Calculated properties

## trigonal Ga3PAsSb (space group No. 156), neutral vacancy on the Ga sublattice (next to 1 As and 3 Sb), 24-atom cell
DFT-LDA results
density of states within about 0.4 eV of the Fermi level: 0.225 states/eV per atom

## monoclinic Fe5Co2MnPtNi (space group No. 6)
revPBE results
density of states within about 0.4 eV of the Fermi level: 0.907 states/eV per atom
spin polarisation near the Fermi level: -52.30 %
largest spin moment on one atom: 2.933 μB